{"formula": "monoclinic Cu2SnS3", "case": "(100) biaxial strain, ε = +0.8%", "xc": "DFT-PBEsol", "longest distance from Sn to its first shell of neighbours [Å]": 2.527, "strain normal to the (100) plane [%]": -0.599}
{"formula": "PbSnO2", "sg": "Pma2", "case": "+2% biaxial strain in the (001) plane", "xc": "rev-vdW-DF2", "longest distance from Sn to its first shell of neighbours [Å]": 2.452, "strain normal to the (001) plane [%]": -0.789}
{"formula": "SrSnO3", "sg": "Imma, No. 74", "case": "(001) biaxial strain, ε = -0.75%", "xc": "DFT-PBE", "longest distance from Sn to its first shell of neighbours [Å]": 2.078, "strain normal to the (001) plane [%]": 0.493}
{"formula": "Sn2Pt2S7Se", "sg": "Cm, No. 8", "case": "-1% axial strain in the [010] direction", "xc": "DFT-PBE", "longest distance from Sn to its first shell of neighbours [Å]": 2.705, "mean transverse strain [%]": 0.248}
{"formula": "PdAuSn8", "sg": "C222", "case": "-0.75% biaxial strain in the (001) plane", "xc": "DFT-PBEsol", "longest distance from Sn to its first shell of neighbours [Å]": 3.031, "strain normal to the (001) plane [%]": 0.595}
{"formula": "Ag6GaSn", "sg": "Pmm2, No. 25", "case": "(001) biaxial strain, ε = +1.5%", "xc": "DFT-PBEsol", "longest distance from Sn to its first shell of neighbours [Å]": 2.969, "strain normal to the (001) plane [%]": -1.625}
{"formula": "Hf3SnO8", "sg": "Amm2", "case": "-1.5% uniaxial strain along [001]", "xc": "DFT-PBE", "longest distance from Sn to its first shell of neighbours [Å]": 2.084, "mean transverse strain [%]": 0.168}
{"formula": "Ca2SnO4", "sg": "Pbam, No. 55", "case": "-0.5% axial strain in the [001] direction", "xc": "DFT-PBE", "longest distance from Sn to its first shell of neighbours [Å]": 2.167, "mean transverse strain [%]": 0.132}